First-principles data

At the DFT-HSE06 level, tetragonal Ta5Ga3 (I4/mcm, No. 140) (r2SCAN structure) shows a ballistic-limit conductance per cross-sectional area, current crossing the (001) plane of 0.451 ×10¹⁵ S/m², a ballistic-limit conductance per cross-sectional area, current crossing the (100) plane of 0.252 ×10¹⁵ S/m², a ballistic-limit conductance per cross-sectional area, current crossing the (110) plane of 0.243 ×10¹⁵ S/m², a ballistic-limit conductance per cross-sectional area, current crossing the (101) plane of 0.431 ×10¹⁵ S/m² and a ballistic-limit conductance per cross-sectional area, current crossing the (111) plane of 0.410 ×10¹⁵ S/m². According to rev-vdW-DF2, the band of the symmetric C-H stretch of CH3 bonded to Si (2 modes per cell) at the reacting site after the step O-H* + SiMe3Cl → O-SiMe2Cl* + CH4 on (101)-oriented alpha-cristobalite SiO2 with 4.9 Q3 Si-OH surface sites per nm² (1.6 nm² cell) (remark: not checked against measurements; the product may have lower forms) has an I_IR per cell (E ⊥ surface) of 1.2 km/mol. According to LDA on PBEsol geometries, randomly distributed Si_Ni substitutional defects in orthorhombic Ni2Si (Pnma, No. 62) (3.1 per 100 lattice sites, or 5% of the Ni sites) has a g(E_F), electronic density of states per atom at the Fermi level of 0.44 states/(eV atom). According to optB88-vdW//r²SCAN+rVV10, RuO4 adsorbed on clean C54-TiSi2(001) surface (1.57 nm² cell) (remark: not checked against measurements; includes a rearrangement of the surface; the adsorbed molecule has a nearly broken bond; the slab has a lower form) has a molecular adsorption energy, E(surface + molecule) − E(surface) − E(molecule) of -6.94 eV. At the PBE0-D3(BJ)/SMD//B3LYP-D4 level, the formation of Si(OSiH3)3(OP(O)(OH)2) and HF from SiF(OSiH3)3 and H3PO4 in water (undissociated molecules at 1 mol/L in pure water, no explicit solvent) (remark: checked against only a few measurements; the continuum hydrates HF too weakly) shows a Gibbs free energy of reaction at 25 °C of 37.1 kJ/mol. According to PBEsol ΔSCF on HSE06 geometries, an O atom (bonded to 4 Hf at 2.08 to 2.42 Å; 4.8 Å into the amorphous HfO2 from the SiO2/HfO2 interface nearest the channel's upper face) in a stack of HfO2/SiO2 doped with Al on (001)-oriented Si (remark: atoms' shifts narrowly missed their lab check; one small model of the interface; a final state kept from drawing electrons into an empty level; includes this model's interface dipole) has an O 1s core-level shift relative to the mean binding energy inside the amorphous SiO2 on the channel's top face of -0.79 eV, an initial-state component of the O 1s binding-energy shift, referenced to the average peak position inside the a-SiO2 on the channel's top surface of 0.61 eV and an O 1s CLS, final-state part (ref. mean line inside a-SiO2 on top channel face) of -1.40 eV. According to r²SCAN+rVV10, polar orthorhombic (Pca21) ZrO2 with Sr on 6.25% of the cation sites and compensating vacancies on 3.12% of the O sites ((111) film at 0% biaxial strain, one quasi-random Zr30Sr2O62 cell, single domain, axis 1 the long one and 3 along the polarization as counted from fluorite) (remark: not checked against measurements) has an e33 of -1.58 C/m2, an e31 of -1.22 C/m2, an e32 of -2.11 C/m2, an e15 of -0.29 C/m2 and an e24 of 0.57 C/m2. According to r²SCAN+rVV10, the reaction Si (adatom) + Al (top layer) → Si (top layer) + Al (adatom) (an adatom's exchange into the top layer) on clean AlAs(110) (1.36 nm² cell) (remark: not checked against measurements; a structure isn't fully relaxed) has a ΔE‡ of 1.39 eV and a ΔE‡_rev of 1.38 eV. At the DFT-HSE06 level, the Sr_Zn defect in wurtzite ZnO (P6_3mc, No. 186) shows a Sr–O nearest-neighbour bond length for charge 0 of 2.26 Å and a displacement of Sr from the lattice site in charge state 0 of 0.01 Å. At the DFT-r2SCAN level, the P_O defect in beta-Ga2O3 (C2/m, No. 12) (charge +1, on the O site with 3 Ga at 1.84 to 1.94 Å) (remark: such values missed their lab check, which had only other elements) shows an average initial-state Ga 2p core-level shift (CLS, binding-energy scale) from pristine bulk for 2 atoms in the shell 2.2 Å from the defect center, lower in value of the shell's 2 environments of 0.50 eV, an initial-state ΔE_B(Ga 2p) w.r.t. perfect crystal (one atom at r = 2.2 Å from defect center, higher-valued of 2 site types at this r) of 0.62 eV, a Ga 2p ΔBE (initial state, defective minus perfect crystal, 2-atom average at 3.0 Å from the defect center) of 0.80 eV and an initial-state chemical shift of the gallium 2p binding energy for one atom 3.3 Å from the centre of the defect, referenced to the perfect lattice of 0.79 eV. At the PBEsol ΔSCF on r²SCAN+rVV10 geometries level, a C atom (bonded to 3 H and N; one of 2 alike) of intact adsorbed SiMe3(NMe2) on clean TiN(100) surface (coverage 0.86 per nm²) (remark: its lab check passed, but had no case like this; the hole is probably overscreened in this small cell) shows a C 1s core-level binding energy (CLBE, Fermi-level reference, aligned to one measured peak) of 286.87 eV. According to DFT-HSE06, F_i defect in amorphous Ga-Zn oxide, cation ratio Ga:Zn = 1:5 (mean over sites, Fermi level at the conduction band minimum, against ½F2) (remark: a learned potential made the glass; not checked against measurements) has a formation energy in charge state -1 of -3.47 eV.